Calculated properties

NaLiSrBr4 (Cm) by HSE06 hybrid DFT (remark: doubtful: it includes the strain energy of another functional's geometry) => formation energy referenced to the C2/m phases of Li₂SrBr₄ and Na₂SrBr₄ 12.14 meV per atom